Computed values

formula; space group; case; theory; remark; result
Tl2CrFeF6; I4/mmm; -; DFT-HSE06; -; "theoretical maximum bandgap in the neighbourhood of the Fermi energy 2.597 eV; theoretical HOMO-LUMO gap 2.597 eV; largest atomic spin magnetic moment 3.738 Bohr magnetons"
AlGa4As2Sb3; Cm, no. 8; -; DFT-PBEsol; -; "theoretical maximum bandgap in the neighbourhood of the Fermi energy 0.268 eV; theoretical HOMO-LUMO gap 0.268 eV"
NbTa2K3O9; Cmmm, no. 65; vanadium dopant on a Nb site, 1 in 4; MN12-SX; -; "theoretical maximum bandgap in the neighbourhood of the Fermi energy 2.812 eV; theoretical HOMO-LUMO gap 2.812 eV"
La3CrAlS7; P63; neutral S vacancy (site 2 of 3), 24-atom cell; DFT-HSE06; doubtful; theoretical maximum bandgap in the neighbourhood of the Fermi energy 0.759 eV